Calculated properties

1. scandium(III) chloride (space group #148): DFT (r2SCAN) ρ 2.28 g/cm3, formation energy with respect to competing phases -762 meV per atom; vs measured: density 2.4 g/cm³ (298 K)
2. Cd4Te6O13Cl6 (space group #2): r2SCAN+D4 total magnetic moment per atom 0.00 μB per atom
3. SrMgIn3 (space group I-4m2): DFT (r2SCAN) formation energy per atom -0.44 eV/atom
4. AlCaNaH6 (space group #216): the Wannier-Mott model (on r2SCAN's masses and permittivity) exciton binding energy in the hydrogenic Wannier model 0.262 eV, Wannier-Mott exciton radius 7.2 Å
5. CdSO4 (space group Cmcm): r2SCAN+D4 frequency of the lowest-lying optical mode 31 cm-1, highest zone-centre phonon wavenumber with the longitudinal-optical (LO) correction 1253 cm-1, total width of the hyperbolic bands 459 cm-1, lowest polar transverse optical phonon frequency ωTO 31 cm-1
6. molybdenum(IV) selenide (space group #194): strained cells' stresses (r2SCAN+rVV10) longitudinal elastic modulus (AMSET input) 96 GPa
7. AsTe (space group Fm-3m): isotropic Eliashberg theory in PBEsol superconducting transition temperature from isotropic Eliashberg theory 6.8 K
8. B2 ZnCu: r2SCAN+rVV10 energy width ΔE of the transparent range above the lowest plasmon resonance 0.01 eV, hyperbolic bandwidth 0.00 eV, chroma 54, L* colour parameter 95, redness (a*) -8, yellowness (b*) 54
9. Rh3YH (space group #221): phonons alone in r2SCAN, at 300 K mean free path of conduction electrons at 300 K with the r2SCAN meta-GGA 4.9 nm
10. ZnMgCa (space group #62), wavelength: 350, thickness: 10: PBEsol, from the optical spectrum intraband plasma frequency 4.40 eV
11. HgGe (space group R-3m): r2SCAN+rVV10 cell volume per atom 28.5 Å^3/atom
12. LiAl(CN2)2 (space group I-42d): r2SCAN+D4 calculated bandgap energy 4.93 eV